First-principles data

r²SCAN+rVV10 gives B₄N₂AsP (space group Pm, monoclinic) a density of states within about 0.2 eV of the Fermi energy of 0.014 states/eV per atom.
HSE06 hybrid DFT gives ZnPt₄Ba (space group F4̄3m, cubic) a density of states within about 0.2 eV of the Fermi energy of 0.417 states/eV per atom.
DFT (PBEsol) predicts that MgRuGa (space group Pmmm) has a density of states within about 0.2 eV of the Fermi energy of 0.607 states/eV per atom, an average Fermi velocity of 4.321 10⁵ m/s, a Hill shear modulus of 52.80 GPa, a Hill-averaged Young's modulus of 136.2 GPa, an orientationally averaged unscreened plasma frequency of 5.069 eV and a ρ_0λ averaged over transport directions of 12.31 10⁻¹⁶ Ω m².
r2SCAN meta-GGA predicts that La2SbO2 (space group I4/mmm) has a density of states within about 0.2 eV of the Fermi energy of 0.168 states/eV per atom.
AM05 gives AlGa₃Ca (space group I4mm, tetragonal) (under 4 GPa) a density of states within about 0.2 eV of the Fermi energy of 0.179 states/eV per atom.
r2SCAN meta-GGA predicts that VCrO2 (space group R-3m) (on the lattice of VMoO2) has a density of states within about 0.2 eV of the Fermi energy of 0.575 states/eV per atom, an average Fermi velocity of 3.828 10⁵ m/s, an electron spin polarization in an energy window around E_F of 36.11 % and a maximum local spin moment of 2.718 μ_B.
LAK predicts that TaHf₃C₂N₂ (space group Cmmm, orthorhombic) has a density of states within about 0.2 eV of the Fermi energy of 0.261 states/eV per atom.
DFT-LDA predicts that Zn₄Cu₂GeSi (space group P6̄m2, hexagonal) (lattice fixed to that of Rh₂Zn₄GeSi) has a density of states within about 0.2 eV of the Fermi energy of 0.300 states/eV per atom.
r2SCAN meta-GGA predicts that HgCuInSiS₄ (space group I4̄, tetragonal) has a density of states within about 0.2 eV of the Fermi energy of 0.478 states/eV per atom.
DFT-LDA predicts that MoWHfTa (space group F4̄3m, cubic) has a density of states within about 0.2 eV of the Fermi energy of 1.064 states/eV per atom and an average Fermi velocity of 5.866 10⁵ m/s.
r²SCAN+SOC gives W₂TaTi (space group F4̄3m, cubic) a density of states within about 0.2 eV of the Fermi energy of 1.097 states/eV per atom and an average Fermi velocity of 5.138 10⁵ m/s.
WC gives Ti₂Se (space group P6₃/mmc, hexagonal) (under biaxial strain of -1.2% in the (0001) plane) a density of states within about 0.2 eV of the Fermi energy of 0.614 states/eV per atom.
HISS gives HgAu₂GeTe₄ (space group I4̄2m, tetragonal) a density of states within about 0.2 eV of the Fermi energy of 0.014 states/eV per atom.
DFT-LDA predicts that LaY2Cu (space group P4mm) has a density of states within about 0.2 eV of the Fermi energy of 1.452 states/eV per atom, a Hill shear modulus of 22.05 GPa, a Hill-averaged Young's modulus of 57.65 GPa, a C11 of 81.44 GPa, a C12 of 32.17 GPa and a C13 of 40.15 GPa.
r2SCAN meta-GGA gives K2ScRuO6 (space group Amm2) a density of states within about 0.2 eV of the Fermi energy of 0.340 states/eV per atom, an electron spin polarization in an energy window around E_F of 94.55 % and a maximum local spin moment of 0.556 μ_B.
HSE06 hybrid DFT predicts that Mg2Pt4Pd2B (space group I4/mmm) has a density of states within about 0.2 eV of the Fermi energy of 0.254 states/eV per atom.
DFT-LDA gives Mo₃STe₅ (space group P3m1, trigonal) a density of states within about 0.2 eV of the Fermi energy of 0.405 states/eV per atom.
AM05 gives AlIn₂Zr (space group I4̄m2, tetragonal) a density of states within about 0.2 eV of the Fermi energy of 0.359 states/eV per atom and an average Fermi velocity of 6.105 10⁵ m/s.
HSE06 hybrid DFT predicts that tricopper silicide (space group Pm3̄m, cubic) (lattice fixed to that of Cu₃Ge) (remark: doubtful: the k-mesh, or the interpolation on it, may be too coarse) has a density of states within about 0.2 eV of the Fermi energy of 0.241 states/eV per atom and an average Fermi velocity of 12.24 10⁵ m/s.
r2SCAN meta-GGA predicts that Ga₂InN₂As (space group Imm2, orthorhombic) has a density of states within about 0.2 eV of the Fermi energy of 0.171 states/eV per atom.
HISS predicts that NaSrBa₂ (space group P4mm, tetragonal) has a density of states within about 0.2 eV of the Fermi energy of 1.065 states/eV per atom and an average Fermi velocity of 2.332 10⁵ m/s.
r2SCAN meta-GGA predicts that CuSr₂Si (space group R3m, rhombohedral) has a density of states within about 0.2 eV of the Fermi energy of 0.667 states/eV per atom, an orientationally averaged unscreened plasma frequency of 2.914 eV, a ħω_p,ab of 3.545 eV, a bare c-axis plasma frequency ω_p,c of 0.588 eV, a ρ_0λ averaged over transport directions of 25.12 10⁻¹⁶ Ω m² and a ρ_0λ within the basal plane of 17.30 10⁻¹⁶ Ω m².
AM05 gives CuAgAu (space group I4mm, tetragonal) a density of states within about 0.2 eV of the Fermi energy of 0.272 states/eV per atom, an average Fermi velocity of 11.34 10⁵ m/s, an orientationally averaged unscreened plasma frequency of 8.642 eV, a ħω_p,ab of 8.809 eV, a bare c-axis plasma frequency ω_p,c of 8.298 eV and a ρ_0λ averaged over transport directions of 8.235 10⁻¹⁶ Ω m².
DFT (PBEsol) gives ScTaTi2P2 (space group I4mm) a density of states within about 0.2 eV of the Fermi energy of 0.500 states/eV per atom, a Hill shear modulus of 92.96 GPa, a Hill-averaged Young's modulus of 234.9 GPa, a C11 of 246.2 GPa, a C12 of 137.4 GPa and a C13 of 95.82 GPa.
r²SCAN+rVV10+SOC predicts that CdCu₃ (space group Pm3̄m, cubic) has a density of states within about 0.2 eV of the Fermi energy of 0.273 states/eV per atom.
SCAN predicts that TiWSiGe₃ (space group C2, monoclinic) has a density of states within about 0.2 eV of the Fermi energy of 0.355 states/eV per atom.
DFT (PBEsol) gives AlCuAu₄ (space group Cmmm, orthorhombic) a density of states within about 0.2 eV of the Fermi energy of 0.310 states/eV per atom, an orientationally averaged unscreened plasma frequency of 7.740 eV and a ρ_0λ averaged over transport directions of 9.106 10⁻¹⁶ Ω m².
DFT (PBEsol) predicts that Pd₂HfAl (space group P4/mmm, tetragonal) (lattice fixed to that of MgHfPd₂) has a density of states within about 0.2 eV of the Fermi energy of 0.742 states/eV per atom, an average Fermi velocity of 4.784 10⁵ m/s, an orientationally averaged unscreened plasma frequency of 5.649 eV, a ħω_p,ab of 5.742 eV, a bare c-axis plasma frequency ω_p,c of 5.459 eV and a ρ_0λ averaged over transport directions of 8.808 10⁻¹⁶ Ω m².
r2SCAN meta-GGA predicts that Ca2Rh2Ag (space group Immm) has a density of states within about 0.2 eV of the Fermi energy of 0.777 states/eV per atom.
r2SCAN meta-GGA gives Ti3Ru (space group P4/mmm) a density of states within about 0.2 eV of the Fermi energy of 1.187 states/eV per atom, an average Fermi velocity of 2.856 10⁵ m/s, an orientationally averaged unscreened plasma frequency of 4.453 eV, a ħω_p,ab of 4.788 eV, a bare c-axis plasma frequency ω_p,c of 3.693 eV and a ρ_0λ averaged over transport directions of 8.562 10⁻¹⁶ Ω m².
r2SCAN meta-GGA predicts that GaAgNi₂ (space group I4/mmm, tetragonal) has a density of states within about 0.2 eV of the Fermi energy of 0.349 states/eV per atom and an average Fermi velocity of 6.891 10⁵ m/s.
MS1 gives MgY₅ (space group P6̄m2, hexagonal) a density of states within about 0.2 eV of the Fermi energy of 1.745 states/eV per atom.